DFT-PBEsol gives the Al adatom on Al/Ti-terminated L10 TiAl(110) (non-reconstructed surface) (remark: not checked against measurements) an effective formation energy (against the bulk, stoichiometric crystal at 300 °C) of 1.07 eV. HSE06-D3//r2SCAN+rVV10 gives atomic N adsorbed on Si0.5Ge0.5(100)-(2×1), with one H on each dimer atom (coverage 0.82 per nm², reacted: NH (with H from the surface, on Si)) (remark: not checked against measurements; one random arrangement of the alloy; other products may be lower) a reactive adsorption energy from the gas (negative if exothermic) of -4.67 eV. r2SCAN-D4/SMD//B3LYP-D4 with no outer waters predicts that the aqueous conversion of [As(C6H4O2)(OH)4]⁻ (octahedral, singlet, ligand bound by 2 phenolic O) to [AsO2(C6H5O2)(OH)]⁻ (tetrahedral, singlet, ligand bound by 1 phenolic O, protonated at phenolic O) (balanced by liquid water; ligand, in any protonation state: catecholate) (remark: not checked against measurements) has a standard Gibbs energy change at 25 °C of 22.5 kJ/mol. r2SCAN+rVV10 gives the etch step (*O)3Si(NH2) + HCl(g) → (*O)3SiCl + NH3(g) (HCl replacing NH2) on SiO2(101) surface in the α-cristobalite phase with a silanol number of 4.9 OH/nm² (single silanols) (simulation box with 1.63 nm² in-plane area) (remark: this method missed its lab check on barriers; a higher saddle may lie on the way; the saddle covers only a later part of the step; the saddle covers only part of the step) a reverse barrier (from the adsorbed products) of 0.33 eV. DFT (LDA) predicts that wurtzite AlN co-doped with Mg (8.33% of cation sites) and Zr (8.33% of cation sites) ((0001) film, +1% biaxial strain, one Al40Mg4Zr4N48 SQS, single-domain) (remark: not checked against measurements) has a piezoelectric constant e33 of 2.38 C/m², a piezoelectric constant e31 of -0.69 C/m², a piezoelectric constant e15 of -0.29 C/m² and a piezoelectric constant e31,f of a clamped film of -1.79 C/m². DFT-r2SCAN predicts that an O atom (bonded to 3 Ga; 3.54 Å from the defect) at interstitial H (charge -1; as a hydroxyl; nearest metals Ga at 2.4 Å, Zn at 2.7 Å, In at 2.7 Å, In at 2.9 Å and Ga at 2.9 Å) in amorphous InGaZnO4 with a low mass density of 4.75 g cm⁻³ (remark: not checked against measurements; a learned potential made the glass; it may ionize in a larger cell; metals trap two of the electrons, and in HSE06 such forms are almost never as stable as charge +1; without the cell's charged background, about 0.2 eV higher per unit of positive charge; with the core hole its sign may differ) has an initial-state O 1s binding-energy shift (relative to its element's mean in the defect-free film) of 0.61 eV and an initial-state O 1s binding-energy shift (relative to the same atom without the defect) of -0.14 eV. DFT-r2SCAN predicts that an O atom (bonded to 3 In and 1 Zn; 3.89 Å from the defect) at an O vacancy holding two H (charge +2; as one H on metal and a hydroxyl; the missing O was bonded to 1 In and 3 Zn; nearest metals Zn at 1.8 Å, In at 2.0 Å, Zn at 2.4 Å, Zn at 2.4 Å and In at 3.6 Å) in amorphous In-Ga-Zn oxide (In:Ga:Zn = 5:1:6) (remark: such values missed their lab check; a learned potential made the glass; includes a lasting rearrangement of the glass) has a quadrupole coupling C_Q of ¹⁷O of 2.66 MHz and a field-gradient asymmetry η of 0.53. DFT-PBEsol gives polar orthorhombic (Pca21) HfO2 with Ca on 3.12% of the cation sites and compensating vacancies on 1.56% of the O sites (clamped to the polar phase's (111) plane at +1% biaxial strain, in its own lowest orientation, one quasi-random Hf31CaO63 cell) (remark: not checked against measurements) a calculated band gap (counting any defect levels) of 3.64 eV. DD-r2SCAN predicts that the point defect Mg_{i} in silicon-I (most stable configuration of each charge state) has a relaxation volume (charge 0) of 10.1 Å³. rev-vdW-DF2//r2SCAN+rVV10 gives SiMeCl3 adsorbed on hydroxylated monoclinic HfO2(-111), with 2.3 terminal OH and 2.3 bridging OH per nm² (coverage 0.76 per nm², reacted: split into SiCH3Cl2 (on Hf and O) and Cl (on Hf), 1 Si-Cl bond opened) (remark: not checked against measurements; other products may be lower) a reactive adsorption energy from the gas (negative if exothermic) of -2.07 eV. DFT-HSE06 predicts that the point defect N_{O} in β-gallium(III) oxide [C2/m] (charge 0, spin 1/2, on the O site with 3 Ga at a mean 1.87 Å, about Cs symmetry, nucleus: N with 3 Ga at 1.88 to 1.96 Å, part of the defect and with the most spin) has an isotropic ¹⁴N hyperfine coupling a of 33.7 MHz, an axial ¹⁴N hyperfine coupling b (A∥ = a + 2b) of 41.4 MHz, a quadrupole coupling eQVzz/h of ¹⁴N of 4.25 MHz, a field-gradient asymmetry η of 0.06, a net spin on the atom (in its Voronoi cell) of 0.886 electrons and a net s spin on the atom (in its PAW sphere) of 0.023 electrons. scalar-relativistic r2SCAN gives an isolated Nb⁰–Sb⁰ atom pair (spin treatment: unrestricted, state: lowest found) a net number of unpaired spins (0.35 Å apart) of 2, a net number of unpaired spins (0.4 Å apart) of 2, a net number of unpaired spins (0.45 Å apart) of 2, a net number of unpaired spins (0.5 Å apart) of 6, a net number of unpaired spins (0.6 Å apart) of 0.00 and a net number of unpaired spins (0.7 Å apart) of 0.00. PBEsol on r2SCAN geometries predicts that the model's only Zr atom bonded to five O in the amorphous ZrO2 in a stack of amorphous ZrO2 film with TiN(001) top and bottom electrodes (remark: atoms' shifts narrowly missed their lab check; one small model of the interface; the stack has a lower, rebuilt form; the shift's zero is unsure by a few tenths of an eV) has an initial-state Zr 3d binding-energy shift (relative to the mean line 3 to 5.5 Å from the metal in the amorphous ZrO2) of 0.07 eV. PBEsol + Boltzmann transport with a constant mean free path predicts that Ba3Ge5 [Cmcm] (crystal structure from r2SCAN, cell edges b, a, c in order of increasing length) (remark: the same calculation in r2SCAN missed its lab check; a component's sign depends on the scattering that is assumed) has an ordinary weak-field Hall coefficient at 295 K (negative if electron-like) (field along a) of 2.75 ×10⁻¹⁰ m³/C, an ordinary weak-field Hall coefficient at 295 K (negative if electron-like) (field along b) of 4.47 ×10⁻¹⁰ m³/C, an ordinary weak-field Hall coefficient at 295 K (negative if electron-like) (field along c) of 0.763 ×10⁻¹⁰ m³/C and an ordinary weak-field Hall coefficient at 295 K (negative if electron-like) (averaged over directions) of 2.66 ×10⁻¹⁰ m³/C. RPBE//rev-vdW-DF2 gives N loss from TaNBr3* to give TaBr3* and N* on N-terminated ε-TaN(10-11) (remark: this method puts whole depositions too far uphill) a reaction energy (each species adsorbed separately) of 1.14 eV. DD-PBE0 on r2SCAN geometries predicts that interstitial In in amorphous Si2N2O (EF at midgap) (remark: not checked against measurements; a learned potential made the glass) has a most stable charge state of 1 e.